Simulation summary

Task: estimate the rVV10 result for carbon dioxide phase III (external pressure of 0.5 GPa).
Answer: harmonic mean of the directional hole effective masses 2.625 m_0

Task: estimate the r²SCAN result for Au2CaGeS2Se2 [P21212].
Answer: harmonic mean of the directional hole effective masses 0.623 m_0

Q: What does HSEsol+SOC give for Ba2Si3O8 [P21] (-0.75% biaxial strain in the (001) plane) (remark: doubtful)?
A: The harmonic mean of the directional hole effective masses is 4.966 m_0.

Q: What does rVV10 give for C23H11F5Te2S2 [P-1] (remark: doubtful)?
A: The harmonic mean of the directional hole effective masses is 3.495 m_0.